Computed values

Compound; Space group; System; Method; Remark; Result
gas-phase ion-pair formation e⁻ + MeOCH2CH2OMe → CH3OCH2CH2OCH2⁺ (rearranged) + H⁻ + e⁻; -; parent molecule: 1,2-dimethoxyethane; PBE0-D3(BJ)//ωB97X-D3(BJ); not checked against measurements; minimum energy thermochemically required for the reaction at 0 K 9.55 eV
diamond-cubic Ge; Fd-3m, no. 227; Re(Ge), net spin 1 μB at charge 0 and 0 μB at charge -1; DD-r²SCAN; such values missed their lab check; "relaxation energy in charge state 0, from the equilibrium geometry of charge state -1 0.05 eV; Huang–Rhys factor S for relaxation in charge state 0 from the geometry of charge state -1 2.2; effective vibrational energy ħΩ of the charge 0 state along the 0/-1 configuration coordinate 20 meV; relaxation energy in charge state -1, from the equilibrium geometry of charge state 0 0.05 eV; Huang–Rhys factor S for relaxation in charge state -1 from the geometry of charge state 0 2.3; effective vibrational energy ħΩ of the charge -1 state along the 0/-1 configuration coordinate 21 meV"
InGaZnO4 with an amorphous structure; -; "Ga atom (bonded to 5 O; 3.93 Å from the defect) at interstitial H (charge -1; as a hydroxyl; nearest metals In at 2.5 Å, Ga at 2.6 Å, Ga at 2.7 Å, In at 2.8 Å and Ga at 2.9 Å)"; LAK on r²SCAN geometries; "such values missed their lab check; a learned potential made the glass; metals trap two of the electrons, and in HSE06 such forms are almost never as stable as charge +1"; gallium-71 quadrupolar coupling C_Q -23.4 MHz
the gas-phase reaction Hf(NMe2)4 → HfH(NMe2)3 + MeN=CH2; -; -; ωB97M-V//PBE0-D3(BJ); not checked against measurements; "molar enthalpy of reaction, Δ_rH_m, at 298 K 186.1 kJ/mol; free energy change ΔG for the reaction at 298 K, 1 bar 139 kJ/mol; free energy change ΔG for the reaction at 500 K, 1 bar 104 kJ/mol; free energy change ΔG for the reaction at 700 K, 1 bar 68 kJ/mol"
elementary step MoO(N(CH3)2)* → Mo(N(CH3)2)* + O* over Mo(110); -; -; RPBE//rev-vdW-DF2; this method puts whole depositions too far uphill; reaction energy at infinite separation of the adsorbed species -0.02 eV
dissociative electron ionisation of an isolated P(O)H molecule into PH⁺, atomic oxygen and 2 outgoing electrons; -; -; B2GP-PLYP-D3(BJ)//ωB97X-D3(BJ); not checked against measurements; minimum energy thermochemically required for the reaction at 0 K 15.79 eV
HfZrO4; Pc, no. 7; Ga(Hf), polar orthorhombic phase, Hf and Zr in alternate (001) planes, charge -2, spin 1/2, about C1 symmetry, nucleus: O with 2 Zr at 2.06 to 2.16 Å and 1 Hf at 2.09 Å, 2.67 Å from the atom with the most spin; r²SCAN on HSE06 geometries; "this charge is never the stable one; the sign means little, as η is near 1"; ¹⁷O CQ -1.34 MHz
amorphous Ga-Zn-O with Ga:Zn = 2:1; -; "O vacancy holding two H (charge +1; as two H on metals; the missing O was bonded to 2 Ga and 1 Zn; nearest metals Zn at 1.8 Å, Ga at 1.9 Å, Ga at 2.2 Å, Ga at 3.0 Å and Ga at 3.3 Å)"; HSE06 on r²SCAN geometries; "not checked against measurements; a learned potential made the glass; the structure isn't a minimum in HSE06; this form is never the stable one in HSE06"; "root-mean-square width of the entire electron spin resonance spectrum arising from indium, gallium and hydrogen hyperfine interactions 16.3 mT; standard deviation of the complete electron paramagnetic resonance line shape from hyperfine coupling to all indium, gallium and hydrogen nuclei but the single largest contributor 9.4 mT; PR_spin (fraction of cell, ≈170 atoms) 0.042"
Ir(111) with one fcc-bound O atom per four top-layer Ir atoms (2×2 periodicity); -; "surface Ir atom (bonded to O and 9 Ir, and to S of the adsorbate; 1.1 Å below the adsorbate-free surface's top heavy atom; one of 2 alike) beside adsorbed atomic S, coverage 0.98 per nm²"; PBEsol ΔSCF on r²SCAN+rVV10 geometries; -; "iridium 4f7/2 electron binding energy below the Fermi level after calibration against a single experimental peak 60.97 eV; ΔEB(Ir 4f7/2) relative to the substrate line 0.16 eV"
adsorbed cyclo[C(CH3)(SiCl2)CHCHCHCH] on the Si-terminated PtSi(011) surface (axes b < a < c); -; -; rev-vdW-DF2; this method missed its lab check; formation energy ΔEf with respect to gaseous CH4, SiH4, HCl and H2 2.35 eV
CuAu-ordered GaAlAs2; P-4m2; Li on Ga's site, an ordered alloy, with the pure elements as reservoirs; rev-vdW-DF2 with HSE06 band edges; not checked against measurements; "formation energy (EF = Eg/2) 0.60 eV; equilibrium charge state for a mid-gap Fermi level -2 e"
amorphous AlOF model; -; reaction Al* + 3 F* + SiI4(g) → Al vacancy + AlF2I(g) + SiFI3(g) at a top Al atom (originally bonded to 4 F and 2 O), in a rebuilt form of the surface, 1.39 nm² cell; r²SCAN+rVV10; "this method missed its lab check on which materials etch; one site of one small amorphous model"; overall reaction energy per removed atom 5.33 eV
decomposition of chemisorbed or physisorbed TiHF to surface-bound TiH and F on N/Ti-terminated TiN(100); -; -; RPBE//rev-vdW-DF2; -; activation energy (Ea) relative to the adsorbed reactant state 1.57 eV
wurtzite AlN co-doped with Zn (16.7% of cation sites) and V (8.33% of cation sites); -; stress-free, one quasi-random Al36Zn8V4N48 cell; r²SCAN+rVV10; the gap is narrow, which makes responses unsure; longitudinal acoustic velocity along c (open circuit) 9.67 km/s
diamond cubic Si; Fd-3m; interstitial Al, charge +2, spin 1/2, about Td symmetry, nucleus: Si with 4 Si at 2.35 to 2.36 Å, 4.73 Å from the atom with the most spin, mean of 4 alike; PBEsol on HSE06 geometries; "another electronic state than HSE06's; not a gapped ground state in this method; the isotropic part lacks core polarization"; "A_iso(²⁹Si) 0.17 MHz; axial spin-dipolar term b of the ²⁹Si A-tensor (A∥ = a_iso + 2b) 0.00 MHz"
bis(1-dimethylamino-2-methyl-2-propoxo)tin adsorbed on hydroxylated α-Al2O3(0001), with 15.3 bridging OH per nm²; -; coverage 0.73 per nm², intact; r²SCAN+rVV10; partly dissociated, with a bond stretched by over 18%; "shortest interfacial Sn-O bond, adsorbate Sn to substrate O 2.29 angstrom; shortest O-H···O hydrogen bond length, from surface H to acceptor O 1.75 angstrom; maximum change in Sn–N bond length upon adsorption 2.156 angstrom; maximum change in Sn–O bond length upon adsorption 0.049 angstrom; maximum change in C–O bond length upon adsorption 0.020 angstrom"
gaseous MoFCl2⁺; -; triplet, cation of: dichlorofluoromolybdenum; PBE0-D3(BJ)//ωB97X-D3(BJ); the singlet is spin-contaminated, so the true gap is probably about twice this; electronic energy difference (singlet minus triplet) 0.28 eV
Al(iPr-amd)Cl adsorbed on Al-terminated θ-CuAl2(001); -; iPr-amd: N,N'-diisopropylacetamidinate; rev-vdW-DF2; this method missed its lab check; formation energy relative to Al(s), CH4(g), NH3(g), HCl(g) and H2(g) 3.16 eV
single In adatom on freestanding single-layer h-BN with an N-centred tetravacancy (central N and its three neighbours removed); -; -; RPBE on r²SCAN+rVV10 geometries; the same calculation in r2SCAN+rVV10 missed its lab check; "binding energy at the global-minimum site with respect to the free atom, positive if bound 4.07 eV; energy of the lowest-energy site referenced to the adatom on the pristine sheet -4.18 eV"
hydroxylated monoclinic HfO2(001), with 7.6 bridging OH per nm²; -; "Hf atom (in Cl3Hf; bonded to 3 Cl, and to 3 O of the surface) of the adsorbed product of the step O-H* + HfCl4 → O-HfCl3* + HCl, coverage 0.95 per nm²"; r²SCAN+rVV10; the product may have lower forms; "distance from Hf to its nearest bonded Cl neighbour 2.38 angstrom; maximum Hf–Cl bond length 2.42 angstrom; minimum adsorbate–substrate bond length d(Hf–O) 2.09 angstrom; d_max(Hf–O) to the surface 2.14 angstrom; z coordinate relative to the highest non-hydrogen atom of the slab without adsorbate 1.1 angstrom"
freestanding HfO2 membrane with (001) faces and 6 cation layers, derived from the monoclinic P21/c polymorph; -; 2×1 cell, bare, doped with 1 La for Hf and 1 interstitial H per 53 Å² cell, dopants in the second cation layer; one-shot HSE06 on r²SCAN+rVV10 orbitals and geometries; "not checked against measurements; includes a lasting rearrangement of the host; includes a move of the H to the surface"; ΔE_sol (host + hexagonal La2O3 + H2O → doped host + monoclinic HfO2) 0.238 eV per La
single gas-phase pair of neutral Si and Cs atoms; -; lowest electronic state found, relative to the separate atoms; scalar-relativistic LDA; not checked against measurements; "interaction energy ΔE_int at 0.6 Å 834.1 eV; interaction energy ΔE_int at 0.7 Å 507.2 eV; interaction energy ΔE_int at 0.8 Å 319.3 eV; interaction energy ΔE_int at 0.9 Å 212.2 eV; interaction energy ΔE_int at 1 Å 147.3 eV; interaction energy ΔE_int at 1.1 Å 104.0 eV"
gaseous TiOI⁻; -; triplet, anion of: iodooxotitanium; ωB97X-D3(BJ); -; "distance between Ti and O 1.640 angstrom; distance between Ti and I 2.742 angstrom; θ_I-Ti-O 127 °"
wz-Al0.83Sc0.17N with O impurities on 12.5% of anion lattice sites, compensated by vacancies on 4.17% of cation lattice sites; -; stress-free, one quasi-random Al38Sc8N42O6 cell, single domain; LDA; not checked against measurements; "elastic stiffness constant C11 312 GPa; elastic stiffness constant C12 138 GPa; elastic stiffness constant C13 127 GPa; elastic stiffness constant C33 232 GPa; elastic stiffness constant C44 98 GPa"